Relaxed structures from a DFT study of Al(hfac)I adsorbed on Al/Cu-terminated θ-CuAl2(101)

They can include metastable forms and reference structures, such as a clean host or a free molecule. Learned potentials proposed many of the starting structures, and made any amorphous part.

A slab (Al65C5Cu32F6HIO2), relaxed in rev-vdW-DF2 with the first 40 atoms held:
112
Lattice="14.366 0 0 -5.9777 13.0633 0 0 0 25" pbc="T T F"
Al 4.841 0.175 6
Al 9.481 1.808 6
Al -0.245 3.441 6
Al 4.395 5.074 6
Al 9.035 6.707 6
Al -0.691 8.339 6
Al 3.949 9.972 6
Al 8.589 11.605 6
Cu 0.677 1.055 6.348
Cu 5.317 2.688 6.348
Cu 9.958 4.321 6.348
Cu 0.232 5.954 6.348
Cu 4.872 7.587 6.348
Cu 9.512 9.22 6.348
Cu -0.214 10.852 6.348
Cu 4.426 12.485 6.348
Al 12.49 0.901 6.696
Al 2.764 2.534 6.696
Al 7.404 4.167 6.696
Al -2.322 5.8 6.696
Al 2.318 7.433 6.696
Al 6.958 9.066 6.696
Al -2.768 10.699 6.696
Al 1.872 12.332 6.696
Al 7.045 1.556 7.896
Al 11.685 3.189 7.896
Al 1.959 4.822 7.896
Al 6.599 6.455 7.896
Al -3.127 8.088 7.896
Al 1.513 9.721 7.896
Al 6.153 11.353 7.896
Al -3.573 12.986 7.896
Cu 4.492 1.402 8.244
Cu 9.132 3.035 8.244
Cu -0.594 4.668 8.244
Cu 4.046 6.301 8.244
Cu 8.686 7.934 8.244
Cu -1.04 9.567 8.244
Cu 3.6 11.2 8.244
Cu 8.24 12.833 8.244
Al 10.045 0.647 8.597
Al 0.309 2.288 8.577
Al 4.941 3.907 8.596
Al 9.575 5.539 8.583
Al -0.166 7.171 8.576
Al 4.489 8.822 8.591
Al 9.161 10.444 8.568
Al -0.572 12.065 8.625
Al 2.285 7.373 9.685
Al 1.873 12.309 9.749
Al 12.485 0.856 9.751
Al 2.744 2.477 9.764
Al 7.374 4.135 9.767
Al -2.352 5.737 9.758
Al 6.933 9.021 9.755
Al -2.791 10.646 9.768
Cu 8.26 1.759 10.129
Cu 3.185 4.998 10.145
Cu 7.798 6.636 10.145
Cu -1.911 8.254 10.145
Cu 7.401 11.545 10.139
Cu 3.647 0.094 10.151
Cu -1.46 3.349 10.152
Cu 2.77 9.91 10.244
Al 5.712 1.563 10.49
Al 10.361 3.166 10.504
Al 0.637 4.739 10.494
Al 9.911 8.053 10.508
Al 0.15 9.724 10.522
Al 4.854 11.305 10.499
Al -4.874 12.965 10.509
Al 5.166 6.563 10.589
Al 9.919 0.603 11.603
Al 4.87 3.88 11.648
Al -0.271 7.032 11.616
Al 9.142 10.404 11.613
Al 0.218 2.185 11.689
Al 9.488 5.472 11.661
Al -0.63 12.049 11.721
Cu 1.782 8.408 11.882
Cu 7.4 0.411 11.997
Cu 12.073 1.934 12.011
Cu 2.341 3.587 12.03
Cu 6.946 5.283 12.031
Cu -2.774 6.862 12.031
Al 4.307 8.921 12.037
Cu 6.677 10.169 11.98
Cu -3.147 11.78 12.046
Al 2.304 6.075 12.324
Al 6.9 7.77 12.34
Al 1.963 11.117 12.344
Al 2.776 1.212 12.358
Al 7.394 2.891 12.362
Al 12.038 4.47 12.354
Al -2.743 9.377 12.357
Al 6.277 12.608 12.562
O 4.09 9.775 13.806
Al 5.845 10.222 14.194
C 2.935 10.574 14.175
O 5.59 12.064 14.335
F 1.73 8.537 14.609
C 3.251 11.845 14.865
C 4.419 12.505 14.932
F 11.148 1.696 15.063
C 2.052 9.755 15.118
F 0.884 10.413 15.355
H 2.41 12.298 15.393
C 10.584 0.679 15.773
F 9.414 1.133 16.271
I 6.706 9.234 16.317
F 2.638 9.523 16.318
F 11.415 0.43 16.814

A slab (Al65C5Cu32F6HIO2), relaxed in rev-vdW-DF2 with the first 40 atoms held:
112
Lattice="14.366 0 0 -5.9777 13.0633 0 0 0 25" pbc="T T F"
Al 4.841 0.175 6
Al 9.481 1.808 6
Al -0.245 3.441 6
Al 4.395 5.074 6
Al 9.035 6.707 6
Al -0.691 8.339 6
Al 3.949 9.972 6
Al 8.589 11.605 6
Cu 0.677 1.055 6.348
Cu 5.317 2.688 6.348
Cu 9.958 4.321 6.348
Cu 0.232 5.954 6.348
Cu 4.872 7.587 6.348
Cu 9.512 9.22 6.348
Cu -0.214 10.852 6.348
Cu 4.426 12.485 6.348
Al 12.49 0.901 6.696
Al 2.764 2.534 6.696
Al 7.404 4.167 6.696
Al -2.322 5.8 6.696
Al 2.318 7.433 6.696
Al 6.958 9.066 6.696
Al -2.768 10.699 6.696
Al 1.872 12.332 6.696
Al 7.045 1.556 7.896
Al 11.685 3.189 7.896
Al 1.959 4.822 7.896
Al 6.599 6.455 7.896
Al -3.127 8.088 7.896
Al 1.513 9.721 7.896
Al 6.153 11.353 7.896
Al -3.573 12.986 7.896
Cu 4.492 1.402 8.244
Cu 9.132 3.035 8.244
Cu -0.594 4.668 8.244
Cu 4.046 6.301 8.244
Cu 8.686 7.934 8.244
Cu -1.04 9.567 8.244
Cu 3.6 11.2 8.244
Cu 8.24 12.833 8.244
Al 10.046 0.647 8.597
Al 0.309 2.288 8.577
Al 4.941 3.907 8.596
Al 9.575 5.54 8.583
Al -0.166 7.171 8.576
Al 4.489 8.822 8.591
Al 9.161 10.444 8.568
Al -0.572 12.065 8.624
Al 2.285 7.373 9.685
Al 1.873 12.309 9.749
Al 12.485 0.856 9.751
Al 2.744 2.477 9.764
Al 7.374 4.135 9.767
Al -2.352 5.737 9.758
Al 6.933 9.021 9.755
Al -2.791 10.646 9.768
Cu 8.26 1.76 10.129
Cu 3.185 4.998 10.145
Cu 7.798 6.636 10.145
Cu -1.911 8.255 10.144
Cu 7.401 11.545 10.139
Cu 3.647 0.094 10.151
Cu -1.46 3.349 10.152
Cu 2.77 9.91 10.244
Al 5.712 1.563 10.49
Al 10.361 3.166 10.504
Al 0.637 4.739 10.494
Al 9.911 8.053 10.508
Al 0.15 9.724 10.522
Al 4.854 11.306 10.499
Al -4.874 12.965 10.509
Al 5.166 6.563 10.589
Al 9.918 0.604 11.605
Al 4.87 3.88 11.649
Al -0.271 7.033 11.616
Al 9.142 10.404 11.614
Al 0.218 2.185 11.689
Al 9.488 5.472 11.661
Al -0.63 12.049 11.721
Cu 1.782 8.408 11.883
Cu 7.399 0.412 11.997
Cu 12.072 1.934 12.011
Cu 2.341 3.587 12.03
Cu 6.946 5.283 12.03
Cu -2.773 6.862 12.031
Al 4.307 8.922 12.038
Cu 6.676 10.168 11.98
Cu -3.147 11.78 12.046
Al 2.304 6.075 12.324
Al 6.899 7.769 12.34
Al 1.965 11.119 12.343
Al 2.776 1.212 12.358
Al 7.394 2.891 12.362
Al 12.038 4.47 12.354
Al -2.743 9.377 12.357
Al 6.278 12.608 12.561
O 4.091 9.777 13.807
Al 5.846 10.222 14.194
C 2.937 10.578 14.175
O 5.594 12.065 14.335
F 1.727 8.544 14.608
C 3.254 11.85 14.863
C 4.423 12.508 14.93
F 11.168 1.693 15.067
C 2.052 9.761 15.118
F 0.886 10.421 15.355
H 2.413 12.304 15.389
C 10.589 0.682 15.772
F 9.416 1.145 16.257
I 6.707 9.234 16.316
F 2.638 9.526 16.317
F 11.405 0.427 16.823

A slab (Al65C5Cu32F6HIO2), relaxed in rev-vdW-DF2 with the first 40 atoms held:
112
Lattice="14.366 0 0 -5.9777 13.0633 0 0 0 25" pbc="T T F"
Al 4.841 0.175 6
Al 9.481 1.808 6
Al -0.245 3.441 6
Al 4.395 5.074 6
Al 9.035 6.707 6
Al -0.691 8.339 6
Al 3.949 9.972 6
Al 8.589 11.605 6
Cu 0.677 1.055 6.348
Cu 5.317 2.688 6.348
Cu 9.958 4.321 6.348
Cu 0.232 5.954 6.348
Cu 4.872 7.587 6.348
Cu 9.512 9.22 6.348
Cu -0.214 10.852 6.348
Cu 4.426 12.485 6.348
Al 12.49 0.901 6.696
Al 2.764 2.534 6.696
Al 7.404 4.167 6.696
Al -2.322 5.8 6.696
Al 2.318 7.433 6.696
Al 6.958 9.066 6.696
Al -2.768 10.699 6.696
Al 1.872 12.332 6.696
Al 7.045 1.556 7.896
Al 11.685 3.189 7.896
Al 1.959 4.822 7.896
Al 6.599 6.455 7.896
Al -3.127 8.088 7.896
Al 1.513 9.721 7.896
Al 6.153 11.353 7.896
Al -3.573 12.986 7.896
Cu 4.492 1.402 8.244
Cu 9.132 3.035 8.244
Cu -0.594 4.668 8.244
Cu 4.046 6.301 8.244
Cu 8.686 7.934 8.244
Cu -1.04 9.567 8.244
Cu 3.6 11.2 8.244
Cu 8.24 12.833 8.244
Al 10.026 0.647 8.572
Al 0.327 2.283 8.6
Al 4.926 3.921 8.598
Al 9.613 5.53 8.618
Al -0.135 7.18 8.554
Al 4.531 8.82 8.581
Al 9.137 10.443 8.581
Al -0.579 12.069 8.59
Al 12.466 0.824 9.718
Al 2.304 7.429 9.703
Al -2.796 10.653 9.748
Al 7.377 4.12 9.751
Al -2.32 5.759 9.781
Al 6.953 8.996 9.769
Al 1.86 12.292 9.762
Al 2.752 2.494 9.853
Cu 3.639 0.087 10.134
Cu 8.271 1.733 10.148
Cu -1.921 8.284 10.118
Cu 2.762 9.91 10.125
Cu 7.387 11.5 10.148
Cu -1.443 3.37 10.193
Cu 7.867 6.62 10.165
Cu 3.184 5.019 10.259
Al 5.719 1.523 10.515
Al 10.344 3.167 10.529
Al 0.672 4.741 10.467
Al 5.3 6.429 10.516
Al 9.956 8.028 10.53
Al 0.192 9.79 10.472
Al 4.84 11.296 10.506
Al -4.872 12.885 10.485
Al -0.152 7.225 11.407
Al 9.949 0.547 11.638
Al 0.244 2.123 11.587
Al 4.927 3.856 11.626
Al 9.603 5.495 11.702
Al 4.41 8.723 11.691
Al 9.08 10.337 11.654
Al -0.661 12.041 11.694
Cu 12.054 1.909 11.947
Cu 7.428 0.358 12.035
Cu 7.041 5.242 12.037
Cu 1.897 8.588 11.979
Cu 6.538 10.123 12.037
Cu -3.176 11.733 12.035
Cu -2.572 6.869 12.095
Cu 2.35 3.573 12.197
Al 2.75 1.13 12.342
Al 2.256 6.226 12.336
Al 7.428 2.854 12.358
Al 12.107 4.442 12.376
Al 6.96 7.743 12.356
Al -2.729 9.37 12.357
Al 1.901 11.049 12.364
Al 6.506 12.613 12.351
O 1.333 5.696 13.873
Al -0.444 6.309 13.873
O -1.186 4.598 13.961
C 1.805 4.325 14.094
F 3.938 5.32 14.475
C -0.536 3.566 14.638
C 0.805 3.444 14.691
F 11.71 2.514 14.88
C 3.01 4.46 15.011
F 3.627 3.271 15.213
H 1.195 2.6 15.265
C 12.908 2.741 15.494
F 13.448 1.543 15.807
I -0.833 7.698 15.923
F 2.702 4.963 16.233
F 12.615 3.376 16.658

A slab (Al65C5Cu32F6HIO2), relaxed in rev-vdW-DF2 with the first 40 atoms held:
112
Lattice="14.366 0 0 -5.9777 13.0633 0 0 0 25" pbc="T T F"
Al 4.841 0.175 6
Al 9.481 1.808 6
Al -0.245 3.441 6
Al 4.395 5.074 6
Al 9.035 6.707 6
Al -0.691 8.339 6
Al 3.949 9.972 6
Al 8.589 11.605 6
Cu 0.677 1.055 6.348
Cu 5.317 2.688 6.348
Cu 9.958 4.321 6.348
Cu 0.232 5.954 6.348
Cu 4.872 7.587 6.348
Cu 9.512 9.22 6.348
Cu -0.214 10.852 6.348
Cu 4.426 12.485 6.348
Al 12.49 0.901 6.696
Al 2.764 2.534 6.696
Al 7.404 4.167 6.696
Al -2.322 5.8 6.696
Al 2.318 7.433 6.696
Al 6.958 9.066 6.696
Al -2.768 10.699 6.696
Al 1.872 12.332 6.696
Al 7.045 1.556 7.896
Al 11.685 3.189 7.896
Al 1.959 4.822 7.896
Al 6.599 6.455 7.896
Al -3.127 8.088 7.896
Al 1.513 9.721 7.896
Al 6.153 11.353 7.896
Al -3.573 12.986 7.896
Cu 4.492 1.402 8.244
Cu 9.132 3.035 8.244
Cu -0.594 4.668 8.244
Cu 4.046 6.301 8.244
Cu 8.686 7.934 8.244
Cu -1.04 9.567 8.244
Cu 3.6 11.2 8.244
Cu 8.24 12.833 8.244
Al 10.013 0.649 8.598
Al 0.306 2.268 8.595
Al 4.963 3.925 8.581
Al 9.608 5.553 8.577
Al -0.135 7.177 8.595
Al 4.502 8.813 8.582
Al 9.127 10.439 8.577
Al -0.603 12.078 8.587
Al 7.399 4.14 9.724
Al -2.798 10.627 9.723
Al 1.849 12.256 9.736
Al 12.455 0.85 9.76
Al 2.752 2.526 9.751
Al -2.341 5.75 9.765
Al 2.312 7.386 9.755
Al 6.933 9.025 9.755
Cu -1.472 3.359 10.135
Cu 7.841 6.653 10.116
Cu -1.898 8.252 10.142
Cu 7.367 11.527 10.149
Cu 3.631 0.121 10.189
Cu 8.243 1.751 10.194
Cu 3.206 4.998 10.158
Cu 2.744 9.881 10.155
Al 10.353 3.162 10.514
Al 0.605 4.813 10.482
Al 5.278 6.424 10.515
Al 9.92 8.06 10.499
Al 0.201 9.652 10.505
Al 4.812 11.325 10.518
Al -4.926 12.94 10.517
Al 5.634 1.641 10.56
Al 0.197 2.207 11.626
Al 9.533 5.488 11.642
Al -0.646 11.982 11.594
Al 9.952 0.59 11.666
Al -0.226 7.124 11.68
Al 4.434 8.739 11.666
Al 9.044 10.353 11.659
Al 4.824 3.976 11.883
Cu 7.042 5.261 11.929
Cu -3.211 11.722 11.946
Cu 7.427 0.3 11.962
Cu 12.054 1.982 12.035
Cu 2.23 3.642 11.99
Cu -2.74 6.872 12.037
Cu 1.909 8.485 12.043
Cu 6.525 10.149 12.037
Al 2.758 1.225 12.301
Al 6.989 7.766 12.331
Al -2.781 9.358 12.349
Al 7.251 2.829 12.416
Al 12.046 4.479 12.356
Al 2.285 6.094 12.357
Al 1.853 10.992 12.354
Al 6.495 12.653 12.354
O 4.871 3.698 13.811
O 3.349 1.479 14.092
C 6.02 2.91 14.225
Al 3.098 3.367 14.191
C 4.48 0.962 14.727
C 5.666 1.594 14.778
F 7.038 4.974 14.908
F -2.546 11.891 14.86
H 6.457 1.095 15.342
C 6.789 3.7 15.285
F 7.991 3.097 15.524
C -1.787 12.794 15.544
F -0.653 12.166 15.928
I 2.267 4.025 16.444
F 6.136 3.769 16.473
F 3.489 0.043 16.663
